Q: What does r2SCAN give for H_i defect in amorphous In-W oxide, cation ratio In:W = 5:1 (165-atom sample no. 2) (remark: a learned potential made the glass; not checked against measurements)?
A: The mean relative energy of all O-site configurations vs. the lowest-energy structure found, charge +1 is 1.09 eV and the standard deviation of the energy over all O sites, charge +1 is 0.40 eV.

Task: estimate the r2SCAN result for H_i defect in amorphous In-Ti oxide, cation ratio In:Ti = 5:1 (155-atom sample no. 4) (remark: a learned potential made the glass; not checked against measurements).
Answer: mean relative energy of all O-site configurations vs. the lowest-energy structure found, charge +1 0.66 eV and standard deviation of the energy over all O sites, charge +1 0.32 eV